DFT results

Task: estimate the HSE06 result for an In substitutional on Pd (In_{Pd}) in Pt2Pd4B (Fddd, orthorhombic) (substituted fraction x = 1/16).
Answer: energy of substitution -1.53 eV

Q: What does LDA give for Al2Mo4W (R3m, rhombohedral)?
A: The density of states within about 0.4 eV of the Fermi energy is 0.822 states/eV per atom.

Task: estimate the r²SCAN result for CaAgZnSi2 (I-4m2, tetragonal).
Answer: density of states within about 0.4 eV of the Fermi energy 0.185 states/eV per atom

Task: estimate the HSEsol result for CrAl (P4/nmm, tetragonal).
Answer: density of states within about 0.2 eV of the Fermi energy 0.289 states/eV per atom and Fermi velocity averaged over the Fermi surface 5.065 10⁵ m/s

Task: estimate the GGA-PBEsol result for ZrAu2 (I4/mmm).
Answer: ΔH_f -0.64 eV atom⁻¹

Task: estimate the MACE-MPA-0 (machine-learned potential) result for Ta3Nb2Fe (Cmmm).
Answer: ΔH_f -0.01 eV atom⁻¹

Task: estimate the GGA-PBEsol result for a neutral Ga vacancy defect (Vac_{Ga}) (next to 1 N) in Ga3N2P (P3m1, trigonal) (relative to the pure elements, supercell of 24 atoms).
Answer: E_form 1.24 eV

Q: What does r²SCAN give for Zn3CdSe4 (Amm2)?
A: The volume per atom is 25.5 Å³/atom.

Task: estimate the vdW-DF-cx result for the (110) surface of InCu3O2 (Cmce) (4.6 Å film).
Answer: computed E_g (direct) 1.021 eV

Task: estimate the GGA-PBEsol result for the (010) surface of Ca3Ga2Ge2 (Immm, orthorhombic) (film 4.4 angstroms in thickness).
Answer: γ_surf 0.97 J m-2

Task: estimate the HSE06 result for Y4InSeS2 (I-4m2, tetragonal).
Answer: computed E_g 0.00 eV

Task: estimate the r²SCAN result for the (001) surface of V3SiC (Pnma, orthorhombic) (film 5.6 angstroms in thickness).
Answer: average nearest-neighbour interatomic distance 2.059 Å, distance between the top and bottom atomic planes of the slab 4.361 Å and closest atom–atom distance 1.897 Å